* AuAgGe$_{4}$P$_{4}$ (P2/c, monoclinic): r²SCAN a-axis lattice constant 6.380 Å, unit-cell edge length b 3.994 Å, c 16.46 Å, density ρ 6.127 g/cm3, mean nearest-neighbour (NN) spacing 2.371 Å, β angle of the conventional unit cell 111.6 degrees
* PtZn$_{3}$, (100)-cut slab, ≈8 Å thick, Pt → Pd substitution at the outermost Pt sites: HSE06 (remark: doubtful) electronic density of states near the Fermi level (within about 0.2 eV) 0.221 states/eV per atom
* Sr2RhPtN (P4/mmm), C substituting for N, 1 in 6: MS-PBEl (remark: doubtful: it includes the strain energy of another functional's geometry) energy of substitution 1.58 eV
* Ba$_{2}$SrIn (P4mm, tetragonal): GGA-PBEsol electronic density of states near the Fermi level (within about 0.4 eV) 1.185 states/eV per atom
* Mg$_{4}$La$_{5}$Ag (P4/mmm, tetragonal), neutral Mg-on-Ag antisite (Mg$_\text{Ag}$), calculated in a cell of 40 atoms: vdW-DF2 electronic density of states near the Fermi level (within about 0.4 eV) 1.089 states/eV per atom
* MnFeAl$_{2}$, (110)-cut slab, ≈8 Å thick, Al → V substitution at the outermost Al sites: r²SCAN (remark: doubtful) magnetic moment per atom 0.66 μB per atom
* Ca$_{3}$Ta$_{3}$WN$_{7}$Cl (Cm, monoclinic), middle dopant–dopant configuration: r²SCAN electronic density of states near the Fermi level (within about 0.4 eV) 0.200 states/eV per atom
* Hf$_{2}$WGa$_{2}$ (P4/mbm, tetragonal), neutral Hf-on-Ga antisite (Hf$_\text{Ga}$), calculated in a cell of 30 atoms: r²SCAN mean outward relaxation of the nearest neighbours around the defect 0.083 Å, largest displacement of a host atom 0.140 Å
* Co$_{8}$Cu (I4/mmm, tetragonal): SevenNet-l3i5 (machine-learned potential) (remark: without LO-TO splitting) ω$_{max}$(Γ) 256 cm-1
* CaY$_{3}$ (P$\bar{6}$m2, hexagonal), substitutional Sr impurity at the Y site (Sr$_\text{Y}$) (next to 12 Y), substituted fraction x = 1/27: PET-MAD-S 1.6 (machine-learned potential) energy of substitution 0.78 eV
* Sr$_{3}$Al$_{2}$Si$_{2}$(010) surface (Immm, orthorhombic), 9.5 Å thick film: HSE06 vacuum work function 3.23 eV
* ordered Mg$_{0.5}$Zn$_{0.5}$S$_{0.5}$Se$_{0.5}$(11$\bar{2}$0) surface (R3m, rhombohedral), 6.0 Å thick film: vdW-DF-cx calculated direct band gap 2.817 eV
* Y$_{4}$N$_{2}$SSe$_{2}$ (C2/m, monoclinic): GLLB-SC CBM effective mass 1.05 m_0
* La$_{2}$CoMnO$_{6}$ (lanthanum cobalt manganite) (P2$_{1}$/c, monoclinic): HSE06 minimum interatomic distance 1.898 Å
* FeCo$_{5}$Ni$_{2}$ (I4/mmm, tetragonal): EAM (force field) (remark: without LO-TO splitting) ω$_{max}$(Γ) 315 cm-1
* CdHg2S3 (Cmc21): HSE06 calculated direct band gap 1.001 eV
* RhCoP (P4/nmm, tetragonal), neutral P-on-Co antisite (P$_\text{Co}$), calculated in a cell of 24 atoms: GGA-PBEsol electronic density of states near the Fermi level (within about 0.4 eV) 0.536 states/eV per atom
* ScSiSe$_{3}$ (R$\bar{3}$, rhombohedral): rVV10 G$_{Hill}$ 19.01 GPa, Young's modulus (Voigt–Reuss–Hill average) 47.87 GPa, elastic modulus C$_{11}$ 98.26 GPa, elastic modulus C$_{12}$ 24.97 GPa, elastic modulus C$_{13}$ 12.56 GPa
* Y$_{6}$RhIn$_{2}$ (P$\bar{6}$2m, hexagonal): LDA electronic density of states near the Fermi level (within about 0.4 eV) 1.370 states/eV per atom
* cristobalite-type PNO (I2$_{1}$2$_{1}$2$_{1}$, orthorhombic), neutral missing N atom (v$_\text{N}$), calculated in a cell of 48 atoms: GGA-PBEsol total spin moment m$_{s}$ of the cell 1 μB, highest spin magnetic moment among all atomic sites 0.111 μB
* AgAu$_{7}$CuSn$_{2}$ (Cm, monoclinic): r²SCAN electronic density of states near the Fermi level (within about 0.4 eV) 0.305 states/eV per atom
* Pd$_{5}$CuIn$_{2}$ (Pbam, orthorhombic), substitutional Pt impurity at the Cu site (Pt$_\text{Cu}$), substituted fraction x = 1/4: HSE06 electronic density of states near the Fermi level (within about 0.4 eV) 0.287 states/eV per atom
* monazite-type strontium selenate(001) surface, 6.9 Å thick film: r²SCAN VBM depth below vacuum 7.86 eV
* La$_{5}$Ag$_{4}$Cu(101) surface (P4/mmm, tetragonal), 10.8 Å thick film: GGA-PBEsol vacuum work function 3.32 eV
* ZrRuSb (F-43m): r²SCAN V/N 21.0 A^3/atom
* Ba$_{2}$Cu$_{2}$SO$_{3}$ (Fmmm, orthorhombic): r²SCAN (remark: doubtful: the cell and its end members may not have kept one structure) energy relative to the composition-weighted average of BaCuO$_{2}$ and BaCuS$_{2}$ in their P4/mmm forms 152.3 meV atom⁻¹
* YNi2Zn3 (P6/mmm): r²SCAN a-axis lattice constant 5.093 Å, c 4.017 Å
* TaPdZn$_{2}$ (P4/mmm, tetragonal): SevenNet-0 (machine-learned potential) (remark: doubtful: it relaxed to a cell whose proportions differ from the given one's by over 8%; without LO-TO splitting) ω$_{max}$(Γ) 203 cm-1
* Hf$_{3}$Zr$_{3}$GaBi$_{2}$ (P$\bar{6}$2m, hexagonal): PET-OMAD-S (machine-learned potential) elastic modulus C$_{44}$ 62.40 GPa, highest phonon frequency at q = 0 for the cell used in the calculation 264.3 cm-1, energy relative to the composition-weighted average of Hf$_{6}$GaBi$_{2}$ and Zr$_{6}$GaBi$_{2}$ in their P$\bar{6}$2m forms -39.81 meV atom⁻¹, Poisson's ratio (Voigt–Reuss–Hill average) 0.293, speed of sound (longitudinal, polycrystalline) 3.934 km/s, v$_{t}$ (polycrystal) 2.129 km/s
* Ba2ZrPdO6 (Fm-3m), V substituting for Zr, 1 in 4: SCAN+rVV10 calculated electronic gap between occupied and empty levels 0.000 eV
* CaCoF4 (I41/a), (001) surface, 10.9 Å film: GGA-PBEsol magnetic moment per atom 0.50 μB per atom
* SrLaCuTe$_{3}$ (P$\bar{1}$, triclinic), neutral La-on-Sr antisite (La$_\text{Sr}$), supercell size: 36 atoms, reference: pure elements: GGA-PBEsol ΔE$_{f}$ 0.14 eV